Compound & Case & Functional & Remark & Ru 3d5/2 core-level shift with respect to the substrate line [eV] & ΔBE_initial(Ru 3d5/2) vs. substrate peak [eV] & ΔBE_final(Ru 3d5/2) vs. substrate peak [eV] \\
\hline
bare RuAl (110) substrate & surface Ru atom (bonded to H, 6 Al and 4 Ru, and to C of the adsorbate; 0.1 Å above the adsorbate-free surface's top heavy atom) beside reacted SiMe3F (split into C2H6FSi (on Ru) and CH3 (on Ru)), θ = 1.00 nm⁻² & r2SCAN ΔSCF on r2SCAN+rVV10 geometries & its lab check passed, but had no case like this; other products may be lower & 0.18 & 0.25 & -0.07 \\